compound, symmetry, case, theory, remark, result, experimental value
wurtzite GaAs, -, -, optB88-vdW, -, bulk modulus 57 GPa, GaAs (F-43m): bulk modulus 74.7 GPa
Rb₂RuHgF₆, Fm3̄m, -, GGA-PBEsol, -, energy of formation -1.97 eV/atom, -
B2 RuAl, Pm3̄m, +2.4% biaxial strain in the (001) plane, r²SCAN, without LO-TO splitting, top optical phonon 310 cm-1, -
NbNiAl2, I-4m2, +1.5% biaxial strain in the (001) plane, GGA-PBEsol, -, "density of states within about 0.2 eV of the Fermi level 0.842 states/eV per atom; energy relative to the unstrained cell 4.076 meV/atom; mean in-plane stress, positive in tension 3.050 GPa", -
Li₂PbNAs, P4/mmm, "+1% biaxial strain in the (001) plane, other dimensions held", GGA-PBE, -, lowest optical phonon at the zone centre (negative if imaginary) -26.80 cm⁻¹, -
Pb₃Si, P4̄m2, -, RPBE, -, density of states within about 0.2 eV of the Fermi level 0.319 states/eV per atom; mean Fermi velocity 5.683 10⁵ m/s, -
HfV₂MoN₄, P2/m, "-2.4% biaxial strain in the (001) plane, other dimensions held", GGA-PBE, -, "density of states within about 0.2 eV of the Fermi level 0.350 states/eV per atom; energy relative to the unstrained cell 25.31 meV/atom; mean in-plane stress, positive in tension -17.82 GPa", -
Ni₇Pd, Fm3̄m, -, MACE-MPA-0 (machine-learned potential), -, bulk modulus 207 GPa, -